DFT results

wurtzite GaN, Fe–Zn complex (Fe_Ga–Zn_Ga), charge 0, spin 2, about C1 symmetry, nucleus: Ga with 4 N at 1.94 to 1.97 Å, 3.21 Å from the atom with the most spin by DFT-HSE06 => CQ(⁶⁹Ga) 9.08 MHz, EFG asymmetry (Vxx − Vyy)/Vzz 0.31, site spin magnetisation (Voronoi-cell integration) 0.011 electrons, site-projected net spin of s character (PAW sphere) 0.003 electrons, atomic p spin population ρp (PAW sphere) 0.007 electrons, integrated d spin density inside the atomic PAW sphere 0.002 electrons